Computed values

SiO2 on Si(001) under 1.5% biaxial tension, Si atom (bonded to 4 O at 1.53 to 1.70 Å; 1.5 Å from the defect's centre; 4.0 Å into the amorphous SiO2 from the interface) at an O dangling bond (backed by one Si) (charge -1; 5.5 Å into the amorphous SiO2 from the interface) in a stack; r2SCAN ΔSCF on HSE06 geometries (remark: atoms' shifts narrowly missed their lab check; one small model of the interface; the frozen core made Si's shifts 12% too large in test molecules; includes this model's interface dipole); Si 2p core-level binding-energy shift ΔEB from the average peak position inside the pristine silicon 1.21 eV
diamond cubic Si (space group Fd-3m), interstitial Nb, charge -1, atom: Si with 4 Si at 2.34 to 2.42 Å and 1 Nb at 2.77 Å, 2.8 Å from the defect; r2SCAN ΔSCF (remark: such values missed their lab check; one k-point can split like atoms by about 0.3 eV; the frozen core may make Si's shifts 10 to 20% too large); Si 2p binding energy shift with respect to the pristine bulk -0.37 eV; initial-state contribution to the Si 2p core-level shift relative to the perfect crystal -0.25 eV; final-state contribution to the Si 2p core-level shift relative to the perfect crystal -0.12 eV